r2SCAN gives monoclinic Cd2 Ti5 in C2/m, No. 12 a mean Cd-site bond distance (CN = 12) of 2.947 Å.